Calculated properties

Task: estimate the GFN1-xTB (tight binding) result for NbTi5C2N2 [C2] (-1% biaxial strain in the (001) plane).
Answer: E(ε) − E(0) 2.461 meV per atom and average in-plane stress (tensile positive) -3.647 GPa

Q: What does GGA-PBEsol give for a sheet of In3GaSe3S (+1.5% biaxial strain in its plane)?
A: The E(ε) − E(0) is 3.414 meV per atom and the average in-plane stress σ_2D (+ tensile, − compressive) is 1.078 N/m.

Q: What does GFN1-xTB (tight binding) give for Ge1 N4 Si2 [Cc] (uniaxial strain ∥ [010]: -0.8%)?
A: The E(ε) − E(0) is 0.510 meV per atom and the stress along the uniaxial loading direction (positive for tension) is -1.879 GPa.

Q: What does GGA-PBE give for O6 Pb2 Ti1 Zr1 [I4mm] (uniaxial strain ∥ [100]: -1%)?
A: The E(ε) − E(0) is 0.311 meV per atom and the stress along the uniaxial loading direction (positive for tension) is -0.843 GPa.

Task: estimate the PET-OMAD-S (machine-learned potential) result for FeB-type TiSi [Pnma] (+3.6% shear strain between [010] and [100]).
Answer: E(ε) − E(0) 8.157 meV per atom and shear stress 5.020 GPa

Task: estimate the GFN1-xTB (tight binding) result for Mo1 S4 Ti1 [P-6m2] ((0001) in-plane biaxial strain of -1.5%) (remark: doubtful: it relaxed to a cell whose proportions differ from the given one's by over 8%).
Answer: E(ε) − E(0) 4.519 meV per atom and average in-plane stress (tensile positive) -2.910 GPa

Task: estimate the MACE-MPA-0+D3(BJ) (machine-learned potential) result for InAlPSb [R3m] (-1% uniaxial strain along [11-20]).
Answer: E(ε) − E(0) 0.608 meV per atom and stress along the uniaxial loading direction (positive for tension) -0.727 GPa

Task: estimate the GGA-PBEsol result for CuPt-ordered In2PAs [R3m] (+2% biaxial strain in the (0001) plane).
Answer: E(ε) − E(0) 7.404 meV per atom and average in-plane stress (tensile positive) 2.362 GPa